Computed values

Mg4B6O13 in I-43m, ion: Mg, by: vacancy; the learned potential PET-MAD (on structures that it relaxed and DFT didn't); Mg vacancy migration barrier from a machine-learned potential: 1.87 eV; ML-potential V_Mg diffusion barrier E_mig for transport in all three directions: 1.87 eV